With DFT (r2SCAN), we obtain for W substituted for Si at the (211) twin boundary of C11b-type MoSi2 (substitutional at the most open Si site, one solute per 0.85 nm²) (remark: not checked against measurements) a bulk-to-segregation-site energy difference for the solute, substitutional in bulk MoSi2 as reference (negative = exothermic segregation) of -2.92 eV.